Computed values

[PET-MAD-S 1.6 (machine-learned potential)] ordered Ge1.5Sn1.5N4 (space group Pm): cell volume per atom = 14 Å3/atom
[DFT-PBEsol] ordered CuIn0.5Al0.5O2 (space group P-3m1), (10-10)-plane biaxial strain: -2%: strain-induced change in total energy = 10.25 meV/atom, avg. in-plane stress (+ = tension) = -7.080 GPa
[DFT-r2SCAN] wolframite-type scandium niobate, (001)-plane biaxial strain: -2%: cell volume per atom = 11 Å3/atom
[DFT-r2SCAN] Ag4 Al1 Cu3 (space group Pmm2), (100)-plane biaxial strain: +1%: cell volume per atom = 15 Å3/atom
[DFT-PBEsol] copper gallium disulfide (CuGaS2) (space group P3m1): average DOS within approximately ±0.2 eV of the Fermi level = 0.119 states/eV per atom
[DFT-PBE] MgZnW2O8 (space group P2): K_0 = 136 GPa
[rev-vdW-DF2] ordered WSe1.5Te0.5 (space group P3m1): electron effective mass m* = 0.48 m_e
[SevenNet-l3i5 (machine-learned potential)] Hf2 Mo1 Si4 Ta1 (space group Pmm2) (remark: doubtful: it relaxed to a cell whose proportions differ from the given one's by over 8%): K_0 = 144 GPa
[GFN1-xTB (tight binding)] ordered Ga0.75Al0.25P (space group Amm2), (001)-plane biaxial strain: -1.5%: cell volume per atom = 22 Å3/atom
[DFT-PBE] LaBiSc2O6 (space group R32), on the lattice of LaBiAl2O6: average nearest-neighbor distance = 2.021 angstrom, average Sc-site bond length (6 nearest neighbors) = 1.967 angstrom
[DFT-PBE] ordered Ga0.625Al0.375N (space group P3m1): cell volume per atom = 11 Å3/atom
[MACE-MPA-0 (machine-learned potential)] double perovskite Cs2NaInF6: polycrystalline longitudinal sound velocity = 3.454 km s⁻¹, transverse elastic wave velocity in the polycrystal = 1.951 km s⁻¹, Debye characteristic temperature from elastic data = 243.8 K
[DFT-PBE] B2 Ge1 Mn1 V4 (space group I4/mcm): highest spin moment of any atom = 0.870 Bohr magnetons
[PBEsol+D3(BJ)] Bi1 Sb3 Te6, sheet, +0.5% equibiaxial in-plane strain: EA = 4.4 eV
[SCAN] SnGe (space group F222): average DOS within approximately ±0.2 eV of the Fermi level = 0.430 states/eV per atom
[DFT-PBE] ordered Hg0.5Mg0.5S0.75Se0.25 (space group P3m1): cell volume per atom = 26 Å3/atom
[HSE06@PBE] HfPtS4 (space group P2/m): calculated minimum direct band gap = 1.807 eV
[DFT-PBEsol] GeSb2SeTe3, sheet: average two-dimensional elastic modulus E_2D = 86.07 N/m
[WC] β-zinc pyrovanadate: calculated minimum direct band gap = 2.240 eV
[DFT-PBEsol] Ag2 Ni1 Sn1 (space group Fm-3m), P = 3 GPa: cell volume per atom = 16 Å3/atom
[mBJ] Zn2SiGeN4 (space group Pc), -2% biaxial strain in the (001) plane: calculated electronic band gap = 4.1 eV
[rev-vdW-DF2] α-germanium monosulfide, (100)-plane biaxial strain: +3%: electron effective mass m* = 0.31 m_e
[DFT (LDA)] ordered CuIn0.5Ga0.5O2 (space group P-3m1): elastic constant C33 = 437.5 GPa, elastic constant C44 = 22.99 GPa, Poisson's ratio (Voigt–Reuss–Hill average) = 0.368, polycrystalline longitudinal sound velocity = 5.786 km s⁻¹, transverse elastic wave velocity in the polycrystal = 2.641 km s⁻¹, Debye characteristic temperature from elastic data = 386.4 K
[DFT-PBEsol] Ba2TiSnO6 (space group P4/mmm): heat of formation = -2.8 eV atom⁻¹